{"formula": "AlH2(dmap) adsorbed on Ni(111)", "case": "dmap: 1-dimethylamino-2-propoxide", "xc": "r2SCAN+rVV10//rev-vdW-DF2", "remark": "the same calculation in rev-vdW-DF2 missed its lab check; some starts fell apart, so it may be short-lived", "adsorption energy (negative values indicate binding) [eV]": -2.74, "formation energy relative to Al(s), CH4(g), H2O(g), NH3(g) and H2(g) [eV]": 1.55}
{"formula": "Ta(NtBu)(NEt2)3 adsorbed on Si0.5Ge0.5(100), with OH on each dimer's Si and H on its Ge, on alternate sides of the row", "case": "non-dissociative adsorption, θ = 0.41 nm⁻²", "xc": "HSE06-D3//r2SCAN+rVV10", "remark": "not checked against measurements; one random arrangement of the alloy", "E_ads (negative for stable adsorption) [eV]": -1.22}
{"formula": "SiH2I2 adsorbate on the silicon-terminated (10-12) face of NbSi2 already covered by 13.7 additional silicon atoms per square nanometer", "case": "periodic surface cell of 1.53 square nanometres", "xc": "optB88-vdW//rev-vdW-DF2", "remark": "the same calculation in rev-vdW-DF2 missed its lab check on clean surfaces; the layer has a lower arrangement that the search missed", "adsorption energy (negative values indicate binding) [eV]": -0.77}
{"formula": "W(NtBu)2(NMe2)2 adsorbed on fluorinated bixbyite Y2O3(111), with 3.1 bridging F per nm²", "case": "coverage 0.52 per nm², intact", "xc": "ωB97M-V//r2SCAN+rVV10", "remark": "not checked against measurements", "E_ads (negative for stable adsorption) [eV]": -2.38}